DFT results

## Ge, defect pair of substitutional bismuth and substitutional nitrogen (Bi_Ge–N_Ge), at the measured lattice, charge 0, atom: Ge with 1 N at 1.95 Å and 3 Ge at 2.44 to 2.54 Å, 2.0 Å from the defect
PBEsol ΔSCF on r2SCAN geometries results
remark: such values missed their lab check; one k-point can split like atoms by about 0.3 eV
core-level Ge 2p binding-energy shift (relative to the perfect crystal): 0.41 eV

## pseudomorphic Si0.5Ge0.5 on Si(001), Ge atom (bonded to 1 Si at 2.40 Å and 2 Ge at 2.45 to 2.60 Å; 2.1 Å from the defect's centre; 4.9 Å into the Si0.5Ge0.5 from the interface) at a Ge vacancy (charge 0; 3.5 Å into the Si0.5Ge0.5 from the interface) in a stack
r2SCAN ΔSCF on HSE06 geometries results
remark: atoms' shifts narrowly missed their lab check; one small model of the interface
core-level Ge 2p binding-energy shift (relative to the mean line inside the Si0.5Ge0.5 without the defect): -0.21 eV